Within r2SCAN, the C-Al pair (C_{O}–Al_{Zr}) in HfZrO4 (HZO) [Pc, monoclinic] (polar orthorhombic phase, Hf and Zr in alternate (001) planes, charge +3, at a 3-fold site of O, C1 symmetry, atom: the defect's Al, with 4 O, 1 C, 1 Hf and 1 Zr as neighbours) is found to have a single-atom spring constant k_max along the stiffest direction with all other atoms clamped of 30.3 eV/Å², an on-site IFC (intermediate axis, other atoms fixed) of 24.3 eV/Å² and a smallest eigenvalue of the on-site force-constant matrix with all other atoms held fixed of 13.8 eV/Å². B on C's site next to interstitial H in 3C-SiC [F-43m] (3C polytype, charge 0, C2v symmetry, atom: the defect's B, with 1 H and 4 Si as neighbours) was studied in r2SCAN, where its single-atom spring constant k_max along the stiffest direction with all other atoms clamped equals 38.7 eV/Å², its on-site IFC (intermediate axis, other atoms fixed) equals 25.8 eV/Å² and its smallest eigenvalue of the on-site force-constant matrix with all other atoms held fixed equals 15.3 eV/Å². Within r2SCAN, the P-La pair (P_{Si}–La_{Zr}) in zircon-type ZrSiO4 (charge -2, C1 symmetry, atom: the defect's P, with 3 O and 1 Si as neighbours) is found to have a single-atom spring constant k_max along the stiffest direction with all other atoms clamped of 62.9 eV/Å², an on-site IFC (intermediate axis, other atoms fixed) of 42.5 eV/Å² and a smallest eigenvalue of the on-site force-constant matrix with all other atoms held fixed of 38.2 eV/Å². Within r2SCAN, Hf on Al's site next to interstitial N in wurtzite AlN [P63mc] (charge 0, Cs symmetry, atom: the defect's N, with 1 N, 2 Al and 1 Hf as neighbours) is found to have a single-atom spring constant k_max along the stiffest direction with all other atoms clamped of 43.4 eV/Å², an on-site IFC (intermediate axis, other atoms fixed) of 16.0 eV/Å² and a smallest eigenvalue of the on-site force-constant matrix with all other atoms held fixed of 13.8 eV/Å².